[HISS] InNiO₃ (No. 161), (11-20) facet, film thickness 7.8 Å: theoretical band-gap energy = 1.56 eV
[HSE06] TaW2Mo2 (R-3m), (10-11) surface, 11.2 Å film: theoretical band-gap energy = 0.00 eV
[HSE12] LaNiAs₂ (No. 129), (100) facet, film thickness 7.9 Å: theoretical band-gap energy = 0.00 eV
[HSE06] Co₂NiAl₅ (No. 107), (100) facet, film thickness 9.9 Å: theoretical band-gap energy = 0.00 eV